Computed values

Task: estimate the harmonic transition-state theory on rev-vdW-DF2 result for cleavage of adsorbed cyclo[CH(SiCl3)CHCHCHCH] into adsorbed cyclopentadienyl and adsorbed SiCl3 on the mixed Ni/Si-terminated NiSi(111) surface (remark: this method missed its lab check on barriers).
Answer: log10 k_fwd (s⁻¹) at 200 °C 0.4, log10 k_fwd (s⁻¹) at 300 °C 2.8, log10 k_fwd (s⁻¹) at 400 °C 4.4, log10 of the site-normalized backward rate constant in s⁻¹ at unit coverages, 300 °C -4.4 and log10 of the fraction of gas-phase collisions with the surface that lead to reaction at 300 °C -0.4

Task: estimate the r²SCAN+rVV10 result for the band of the O-H stretch of OH bonded to two Al (the lower in wavenumber of 2 such; 2 modes per cell) at the reacting site before the step O-H* + Hf(OMe)4 → O-Hf(OMe)3* + MeOH on hydroxyl-terminated α-Al2O3(0001) (15.3 μ-OH/nm²) (1.4 nm² cell).
Answer: average length of the stretching bonds 0.961 angstrom and Cartesian harmonic force constant k coupling the two atoms along their bond 49.2 eV/Å²

Q: What does LAK on r²SCAN geometries give for ZnO (P63mc) with Sc on 2.78% of the Zn sites (1.2×10²¹ cm⁻³) (periodic array of neutral dopants, at the undoped r2SCAN lattice, no spin-orbit coupling) (remark: not checked against measurements)?
A: The band velocity at the Fermi surface normalized to the undoped band's (corrected for the dopant array's band folding) is 0.99, the Fermi-surface spectral weight of the unfolded band is 98 %, the relative Sc weight in the band's Fermi-surface states is 1.1 % and the host band weight on the substitution site before doping (at the Fermi surface) is 1.2 %.

Q: What does B2GP-PLYP-D3(BJ)//ωB97X-D3(BJ) give for the gas-phase dissociative electron attachment e⁻ + BCl2(NHtBu) → BCl2 + NHtBu⁻ (remark: not checked against measurements)?
A: The thermodynamic threshold energy at 0 K is 4.82 eV.

Task: estimate the ωB97M-V without VV10//ωB97X-D3(BJ) result for gaseous GeH3(NH2) (name: aminogermane).
Answer: μ 1.05 D

Task: estimate the r²SCAN result for zirconium diboride [No. 191] (AlB2-type structure, in shear on (11-20) along [0001], other stresses relaxed) (remark: past the first instability in r2SCAN).
Answer: shear stress (true) at 24.5% applied shear strain 47.1 GPa, shear stress (true) at 28% applied shear strain 48.6 GPa, shear stress (true) at 31.5% applied shear strain 48.3 GPa and shear stress (true) at 35% applied shear strain 46.3 GPa

Q: What does r²SCAN+rVV10 give for the reaction Cl* + H* → HCl(g) (recombinative desorption) at neighbouring atoms of two dimers in one row (Ge-Cl and Ge-H) on otherwise H-covered Si0.5Ge0.5(001)-2×1, strained to the lattice of Si (−2.0%) (2.36 nm² cell) (remark: not checked against measurements; a state with two lone dangling bonds may have a lower, spin-polarized form; one random arrangement of the alloy)?
A: The ΔE_rxn (separated products) is 2.44 eV, the ΔEr to the adsorbed product state, prior to desorption is 2.18 eV and the E_des of the gaseous product is 0.26 eV.

Q: What does HSE06 give for iron at an interstitial site in alpha-gallium nitride (charge +2, spin 2, about Cs symmetry, nucleus: Ga with 4 N at 1.93 to 1.99 Å, 3.91 Å from the atom with the most spin) (remark: the isotropic part lacks core polarization)?
A: The principal value of A(⁶⁹Ga) closest to zero is 16.9 MHz, the middle principal value of A(⁶⁹Ga) by magnitude is 16.9 MHz and the largest-magnitude principal value of the ⁶⁹Ga hyperfine tensor is 22.0 MHz.

Task: estimate the r²SCAN+rVV10 result for HfCp2Cl2 adsorbed on bare RuO2(110) (coverage 0.85 per nm², reacted: split into HfC10H10Cl (on O and Ru) and Cl (on Ru), 2 Hf-C and 1 Hf-Cl bonds opened) (remark: this method missed its lab check; the slab's magnetism is unchecked; the slab's magnetism is probably much exaggerated; other products may be lower).
Answer: reactive chemisorption energy, gas-phase reference (negative = exothermic) -2.84 eV

Q: What does r²SCAN-D4//ωB97X-D3(BJ) give for the electron-induced loss of a singly charged chlorine cation from gas-phase SiCl3(NiPr2) leaving neutral SiCl2(NiPr2) and 2 free electrons (remark: not checked against measurements)?
A: The thermodynamic threshold energy at 0 K is 17.64 eV.

Task: estimate the HSE06 result for oxygen vacancy in amorphous indium–gallium oxide (In:Ga atomic ratio 2:1) (mean over sites) (remark: a learned potential made the glass; not checked against measurements; the RPA puts such levels lower in energy; leaves out sites that trap nothing, so probably too deep for the whole film; some of its traps are shallow in r2SCAN, and may ionise in a larger cell).
Answer: transition level ε(+2/0) measured down from the CBM -0.45 eV, depth of the ε(+2/0) transition level below the CBM, after any downhill hop at each charge -0.60 eV and +2/0 thermodynamic charge-state transition level below the conduction band minimum, one site for both charges -0.26 eV

Task: estimate the r²SCAN result for an O atom (neighbours Ga at 1.84 Å (which has 3 O), Ga at 1.93 Å (5 O), Ga at 1.97 Å (4 O); 1.97 Å from the defect) at an O vacancy holding one H (charge 0; as H on metal; the missing O was bonded to 3 Ga; nearest metals Ga at 1.8 Å, Ga at 1.9 Å, Ga at 2.3 Å, Zn at 3.1 Å and Zn at 3.2 Å) in amorphous Ga-Zn mixed oxide with a molar Ga-to-Zn ratio of 1:1 (remark: not checked against measurements; a learned potential made the glass; this form is never the stable one in HSE06).
Answer: isotropic ¹⁷O hyperfine constant a_iso -87.0 MHz, ¹⁷O hyperfine principal value (smallest in magnitude) -61.0 MHz, ¹⁷O hyperfine coupling Ayy (intermediate-magnitude principal value) -61.0 MHz and largest-magnitude principal value of the ¹⁷O hyperfine tensor -140 MHz

Q: What does transition-state theory with Eckart tunneling on ωB97M-V//ωB97X-D3(BJ) give for the silyl-transfer reaction TiI4 + Si2Cl6 → Ti(SiCl3)I3 + SiCl3I in the gas phase (remark: not checked against measurements)?
A: The log10 k at 100 °C (high-pressure limit, k in cm³ molecule⁻¹ s⁻¹) is -47.3, the log10 k at 200 °C (high-pressure limit, k in cm³ molecule⁻¹ s⁻¹) is -40.7, the log10 k at 300 °C (high-pressure limit, k in cm³ molecule⁻¹ s⁻¹) is -36.3 and the log10 k at 400 °C (high-pressure limit, k in cm³ molecule⁻¹ s⁻¹) is -33.1.

Q: What does PBEsol + transition-state theory with r²SCAN vibrations give for V_Ti–V_Si complex in titanium monosilicide [No. 62] (remark: the same calculation in r2SCAN missed its lab check on diffusion in compounds)?
A: The log10(D_defect,a / cm² s⁻¹) at 300 °C is -15.8.

Q: What does PBE0-D3(BJ)//ωB97X-D3(BJ) give for the pre-reaction complex for the gas-phase reaction MoOF4 + B(OH)(OSiH3)2 → MoO(OB(OSiH3)2)F3 + HF (singlet; second reactant: a molecular model of boron's hydroxyl; surface modeled: silica) (remark: not checked against measurements)?
A: The enthalpy relative to the separated reactants at 298 K is -53.0 kJ/mol.

Task: estimate the HSE06 on r²SCAN+rVV10 geometries result for layered hexagonal GaN alloyed with Sc (33.3% of the cation sublattice), flat layers imposed (clamped to the wurtzite phase's (0001) plane at 0% biaxial strain, one quasi-random Ga32Sc16N48 cell) (remark: not checked against measurements).
Answer: valence band maximum relative to that of the wurtzite film, aligned at the anions 0.82 eV and CBM relative to the wurtzite film's CBM (anion-aligned) 0.33 eV

Task: estimate the ωB97M-V//ωB97X-D3(BJ) result for gaseous Me2S (name: dimethyl sulfide).
Answer: cation relaxation energy (E_relaxed − E_neutral geometry) -0.06 eV

Task: estimate the RPBE ΔSCF on r²SCAN+rVV10 geometries result for a surface Mo atom (bonded to H and 10 Mo; level with the adsorbate-free surface's top heavy atom; one of 3 alike) beside the adsorbed product of the step OMe* → H2C=O* + H* (earlier: OMe is adsorbed alone) on adsorbate-free Mo(110) (coverage 0.89 per nm²) (remark: the product may have lower forms).
Answer: Mo 3d5/2 core-level binding energy relative to EF (calibrated against one experimental peak) 227.71 eV and Mo 3d5/2 BE shift from the substrate signal -0.19 eV

Q: What does PBEsol on r²SCAN geometries give for zirconium nitride [No. 225]?
A: The formation energy is -1.94 eV per atom.
As measured, it has a formation enthalpy of -87 kcal/mol (298 K).

Q: What does r²SCAN-D4//ωB97X-D3(BJ) give for WCl2Br2⁻ formation by electron attachment to gas-phase WCl2Br3 with loss of a neutral bromine atom (remark: not checked against measurements)?
A: The thermodynamic threshold energy at 0 K is 0.22 eV.

Q: What does PBE0-D3(BJ)//ωB97X-D3(BJ) give for the gas-phase dissociative electron attachment e⁻ + ZrCl2(NMe2) → ZrCl(NMe2) + Cl⁻ (remark: not checked against measurements; a ground state's spin is unsure)?
A: The thermodynamic threshold energy at 0 K is 1.85 eV.

Task: estimate the transition-state theory on HSE06-D3(BJ)//r²SCAN+rVV10 result for the reaction H* + H* → H2(g) (recombinative desorption) at neighbouring atoms of two dimers in one row (Si-H and Si-H) on H-covered Si(001)-2×1, with one Sn atom in the nearest like top site that isn't bonded to the site (2.36 nm² cell) (remark: r2SCAN+rVV10 missed its lab check on barriers).
Answer: log₁₀ of the first-order rate constant for barrier crossing at 400 °C, in s⁻¹ -2.8, log₁₀ of the first-order rate constant for barrier crossing at 600 °C, in s⁻¹ 1.1, log₁₀ of the first-order rate constant for barrier crossing at 800 °C, in s⁻¹ 3.6 and log₁₀ of the first-order rate constant for barrier crossing at 1000 °C, in s⁻¹ 5.2

Task: estimate the ωB97M-V with measured sublimation enthalpies and rev-vdW-DF2's formation energy of the solid result for the reaction Nb(CH3O)5(g) + Si2Cl6(g) + 1/2 H2(g) → NbSi2(s) + 5 HCHO(g) + 6 HCl(g) (remark: this method missed its lab check).
Answer: ΔH_rxn(298 K) 10.25 eV

Q: What does r²SCAN+rVV10//rev-vdW-DF2 give for N(CH3)2 adsorbed on Al3Sc(111) exposing both Al and Sc atoms (remark: the same calculation in rev-vdW-DF2 missed its lab check)?
A: The formation energy referenced to gas-phase CH4, NH3 and H2 is 1.32 eV.